Simulation summary

LaAg2Al2 in I4/mmm, under uniaxial strain of +3% in the [110] direction
functional: r2SCAN
remark: without LO-TO splitting
highest phonon wavenumber at q = 0 (without LO–TO splitting): 338 cm⁻¹